Compound; Space group; Theory; Result
K5HCl4; Immm; r2SCAN+rVV10 shifted to the HSE06 gap; "refractive index n along [100] at λ = 589 nm 1.57; real part of the refractive index for E ∥ b at 589 nm 1.58; refractive index n_c at 589 nm 1.57"
TlPm(SeO3)2; C2/c; r2SCAN shifted to the HSE06 gap; "refractive index at 22° from [001] at a wavelength of 589 nm 1.91; real part of the refractive index at 589 nm with the electric field 41° off the a axis 2.00; real part of the refractive index for E ∥ b at 589 nm 2.04"
C9H9N3O6RbS2V; P-1; r2SCAN+rVV10 shifted to the HSE06 gap; "real part of the refractive index at 589 nm with the electric field 29° off the a axis 1.68; refractive index at 589 nm for light polarized at 53° to b 2.09; refractive index at 21° from [001] at a wavelength of 589 nm 2.61"
monoclinic tungsten dioxide; -; r2SCAN+U shifted to the HSE06 gap; "refractive index (589 nm, nearly ⊥ ab plane) 2.17; real part of the refractive index for E ∥ b at 589 nm 2.30; real part of the refractive index at 589 nm with the electric field 6° off the a axis 3.45"
C26H34N4O10; P-1; r2SCAN+rVV10 shifted to the HSE06 gap; "real part of the refractive index at 589 nm with the electric field 16° off the a axis 1.63; refractive index at 30° from [001] at a wavelength of 589 nm 1.78; refractive index at 589 nm for light polarized at 21° to b 2.00"
Sr7Y6SeF30; R-3; r2SCAN shifted to the HSE06 gap; "n_⊥c (λ = 589 nm) 1.63; refractive index n_c at 589 nm 1.64"
Tb2ErN3; P-3m1; r2SCAN shifted to the HSE06 gap; "n_⊥c (λ = 589 nm) 2.92; refractive index n_c at 589 nm 2.91"
CaFeF4; C2/c; r2SCAN+U shifted to the HSE06 gap; "refractive index (589 nm, nearly ⊥ ab plane) 1.51; real part of the refractive index for E ∥ b at 589 nm 1.51; real part of the refractive index at 589 nm with the electric field 4° off the a axis 1.53"
Ac5Nb2O12; C2/m; r2SCAN shifted to the HSE06 gap; "refractive index n_c at 589 nm 1.88; refractive index along a* (λ = 589 nm) 2.13; real part of the refractive index for E ∥ b at 589 nm 2.42"
NaLiThF6; P4_2nm; r2SCAN shifted to the HSE06 gap; "n_⊥c (λ = 589 nm) 1.45; refractive index n_c at 589 nm 1.47"
Cs2AgNdI6; P-3m1; r2SCAN+rVV10 shifted to the HSE06 gap; "n_⊥c (λ = 589 nm) 2.12; refractive index n_c at 589 nm 2.10"
NaBa4Pu3O12; C2/m; r2SCAN shifted to the HSE06 gap; "real part of the refractive index at 589 nm with the electric field 5° off the a axis 2.05; refractive index (589 nm, nearly ⊥ ab plane) 2.12; real part of the refractive index for E ∥ b at 589 nm 2.13"
V2OF5; P1; r2SCAN+U shifted to the HSE06 gap; "refractive index at 589 nm for light polarized at 6° to b 1.72; real part of the refractive index at 589 nm with the electric field 46° off the a axis 1.95; refractive index at 37° from [001] at a wavelength of 589 nm 2.14"
CsUWO6; Imma; r2SCAN+U shifted to the HSE06 gap; "refractive index n along [100] at λ = 589 nm 2.12; real part of the refractive index for E ∥ b at 589 nm 2.16; refractive index n_c at 589 nm 2.14"
magnesium tetraphosphide; P2_1/c; r2SCAN shifted to the HSE06 gap; "real part of the refractive index at 589 nm with the electric field 40° off the a axis 3.17; refractive index at 31° from [001] at a wavelength of 589 nm 3.39; real part of the refractive index for E ∥ b at 589 nm 3.55"
C4H4ClCuN2S; P-1; r2SCAN+rVV10 shifted to the HSE06 gap; "refractive index at 589 nm for light polarized at 29° to b 2.16; refractive index at 36° from [001] at a wavelength of 589 nm 2.35; real part of the refractive index at 589 nm with the electric field 36° off the a axis 2.75"
Cs2CaCrI6; C2/m; r2SCAN+U+rVV10 shifted to the HSE06 gap; "refractive index at 30° from [001] at a wavelength of 589 nm 1.92; real part of the refractive index for E ∥ b at 589 nm 1.97; real part of the refractive index at 589 nm with the electric field 26° off the a axis 2.00"
KH3F4; R-3c; r2SCAN shifted to the HSE06 gap; "n_⊥c (λ = 589 nm) 1.35; refractive index n_c at 589 nm 1.30"
C20H14SSe; P-1; r2SCAN+rVV10 shifted to the HSE06 gap; "refractive index at 589 nm for light polarized at 26° to b 1.86; refractive index at 36° from [001] at a wavelength of 589 nm 1.92; real part of the refractive index at 589 nm with the electric field 51° off the a axis 2.03"
Nb2Co2AlSb; I-42d; r2SCAN shifted to the HSE06 gap; "n_⊥c (λ = 589 nm) 6.27; refractive index n_c at 589 nm 6.25"
LiAgZnF4; Imma; r2SCAN shifted to the HSE06 gap; "refractive index n along [100] at λ = 589 nm 1.57; real part of the refractive index for E ∥ b at 589 nm 1.56; refractive index n_c at 589 nm 1.56"
AcHCl2; P2_1/m; r2SCAN shifted to the HSE06 gap; "refractive index at 53° from [001] at a wavelength of 589 nm 1.89; real part of the refractive index at 589 nm with the electric field 34° off the a axis 1.91; real part of the refractive index for E ∥ b at 589 nm 1.93"
Cd3UO6; R-3; r2SCAN shifted to the HSE06 gap; "n_⊥c (λ = 589 nm) 2.11; refractive index n_c at 589 nm 2.09"
CsSrYCl6; P312; r2SCAN+rVV10 shifted to the HSE06 gap; "n_⊥c (λ = 589 nm) 1.61; refractive index n_c at 589 nm 1.60"